| Formula | Space group | Case | Theory | Mean transverse strain [%] |
|---|---|---|---|---|
| ordered In0.5Al0.5N | P3m1, #156 | uniaxial [0001] strain of -1.5% | DFT (PBEsol) | 0.408 |
| MoSSe | P-3m1, #164 | uniaxial [0001] strain of +4.5% | PBE+D3(BJ) | -0.141 |
| ScBi2FeO6 | R3, #146 | uniaxial [0001] strain of -1.2% | DFT (PBEsol) | 0.216 |
| MoSeTe | P-6m2, #187 | uniaxial [1-100] strain of +2.25% | PBE+D3(BJ) | -0.403 |